Simulation summary

monoclinic Na<sub>2</sub>PbUSe<sub>4</sub> in P2/m was studied in r2SCAN+rVV10, where its hole mass (along b) equals 0.71 m_e.

orthorhombic Rb<sub>2</sub>VCl<sub>5</sub> in Fmm2 was studied in r2SCAN+U+rVV10, where its hole mass (along b) equals 5.8 m_e and its hole mass (along c) equals 10 m_e.

tetragonal Ca<sub>2</sub>InO<sub>3</sub>F in P4/nmm was studied in r²SCAN, where its hole mass (in the ab plane) equals 0.57 m_e.

Within r2SCAN+rVV10, monoclinic KTl<sub>2</sub>BS<sub>3</sub> in P2<sub>1</sub>/m is found to have a hole mass (at 12° from [10−1]) of 0.36 m_e, a hole mass (along b) of 0.66 m_e and a hole mass (at 23° from [101]) of 4.5 m_e.

Within r2SCAN+U, AgCoO3 in P-1 is found to have a hole mass (at 19° from [1−11]) of 1.3 m_e, a hole mass (at 5° from b) of 3.1 m_e and a hole mass (at 7° from [10−1]) of 5.6 m_e.

triclinic NaPr<sub>3</sub>Ge<sub>4</sub>O<sub>13</sub> in P-1 was studied in r²SCAN, where its hole mass (at 16° from [110]) equals 13 m_e, its hole mass (at 22° from [1−1−1]) equals 40 m_e and its hole mass (at 6° from [101]) equals 49 m_e.

monoclinic Na<sub>2</sub>HoYSe<sub>4</sub> in P2/m was studied in r2SCAN+rVV10, where its hole mass (along b) equals 0.55 m_e, its hole mass (along a) equals 0.55 m_e and its hole mass (normal to the ab plane) equals 2.7 m_e.

trigonal LiTlRuBr<sub>6</sub> in P312 was studied in r2SCAN+rVV10, where its hole mass (in the ab plane) equals 6.4 m_e and its hole mass (along c) equals 25 m_e.

monoclinic Ag<sub>2</sub>PdF<sub>8</sub> in C2/m was studied in r²SCAN, where its hole mass (along c) equals 1.9 m_e and its hole mass (along b) equals 11 m_e.

Within r²SCAN, Ca2ZrF8 in I-42m is found to have a hole mass (in the ab plane) of 13 m_e and a hole mass (along c) of 28 m_e.

triclinic C<sub>13</sub>H<sub>13</sub>FO<sub>4</sub>S in P-1 was studied in r2SCAN+rVV10, where its hole mass (at 4° from a) equals 3.1 m_e and its hole mass (at 8° from c) equals 14 m_e.

Within r2SCAN+rVV10, monoclinic CaYAgTe<sub>3</sub> in P2<sub>1</sub>/m is found to have a hole mass (along b) of 0.19 m_e, a hole mass (normal to the bc plane) of 1.2 m_e and a hole mass (along c) of 2.8 m_e.

tetragonal Mg<sub>2</sub>AuInSe<sub>4</sub> in I-42m was studied in r2SCAN+rVV10, where its hole mass (in the ab plane) equals 0.87 m_e and its hole mass (along c) equals 1.7 m_e.

Within r2SCAN+rVV10, triclinic C<sub>6</sub>H<sub>7</sub>IN<sub>2</sub>S in P-1 is found to have a hole mass (along a) of 0.49 m_e.

tetragonal TbSF in P4/nmm was studied in r²SCAN, where its hole mass (in the ab plane) equals 0.45 m_e and its hole mass (along c) equals 7.6 m_e.

Within r²SCAN, monoclinic Rb<sub>2</sub>CdThO<sub>4</sub> in P2/m is found to have a hole mass (at 3° from a) of 1.5 m_e, a hole mass (along b) of 2.6 m_e and a hole mass (at 3° from the normal to the ab plane) of 11 m_e.

Within r2SCAN+rVV10, trigonal W<sub>2</sub>MoSe<sub>4</sub>S<sub>2</sub> in P3m1 is found to have a hole mass (in the ab plane) of 0.88 m_e and a hole mass (along c) of 3.2 m_e.

Within r2SCAN+U, monoclinic Li<sub>4</sub>CoCr<sub>3</sub>O<sub>8</sub> in P2/m is found to have a hole mass (at 2° from a) of 4.2 m_e, a hole mass (along b) of 13 m_e and a hole mass (at 2° from the normal to the ab plane) of 19 m_e.

Within r²SCAN, orthorhombic Cu<sub>2</sub>GeS<sub>3</sub> in Cmc2<sub>1</sub> is found to have a hole mass (along c) of 0.95 m_e, a hole mass (along b) of 1.3 m_e and a hole mass (along a) of 2.0 m_e.

Within r²SCAN, CaInAlF6 in P312 is found to have a hole mass (in the ab plane) of 2.3 m_e and a hole mass (along c) of 1.9 m_e.

Within r²SCAN, monoclinic Sr<sub>3</sub>B<sub>2</sub>S<sub>6</sub> in C2/m is found to have a hole mass (along a) of 0.41 m_e and a hole mass (along b) of 0.49 m_e.

Within r2SCAN+rVV10, monoclinic Sr<sub>2</sub>HfCl<sub>8</sub> in C2/m is found to have a hole mass (at 8° from c) of 1.5 m_e, a hole mass (along b) of 4.2 m_e and a hole mass (at 8° from the normal to the bc plane) of 8.4 m_e.

Within r2SCAN+rVV10, tetragonal SrAu<sub>2</sub>F<sub>12</sub> in P-4m2 is found to have a hole mass (in the ab plane) of 4.3 m_e and a hole mass (along c) of 3.8 m_e.

Within r2SCAN+rVV10, monoclinic RbPuSn<sub>2</sub>F<sub>8</sub> in P2/m is found to have a hole mass (along b) of 39 m_e.

Within r2SCAN+U, orthorhombic MgNiGeO<sub>4</sub> in Imma is found to have a hole mass (along a) of 0.92 m_e and a hole mass (along b) of 21 m_e.

Within r²SCAN, CaAgF6 in C2/m is found to have a hole mass (at 12° from the normal to the ab plane) of 1.5 m_e and a hole mass (along b) of 5.2 m_e.

CuZnGaSe3 in Cm was studied in r²SCAN, where its hole mass (along b) equals 0.24 m_e and its hole mass (along c) equals 1.3 m_e.

orthorhombic SrIrO<sub>4</sub> in Cmc2<sub>1</sub> was studied in r²SCAN, where its hole mass (along a) equals 1.2 m_e, its hole mass (along c) equals 3.9 m_e and its hole mass (along b) equals 7.0 m_e.

monoclinic Rb<sub>3</sub>PuO<sub>4</sub> in P2/c was studied in r²SCAN, where its hole mass (along b) equals 6.4 m_e and its hole mass (along [101]) equals 11 m_e.

Within r2SCAN+U, CaLaFeTaO6 in Pc is found to have a hole mass (along b) of 3.2 m_e.

Within r²SCAN, monoclinic BiSb<sub>3</sub>O<sub>9</sub> in P2<sub>1</sub>/m is found to have a hole mass (at 4° from [101]) of 4.4 m_e, a hole mass (along b) of 5.7 m_e and a hole mass (at 18° from [10−1]) of 50 m_e.

MgHgS2 in P-4m2 was studied in r²SCAN, where its hole mass (in the ab plane) equals 0.92 m_e and its hole mass (along c) equals 1.3 m_e.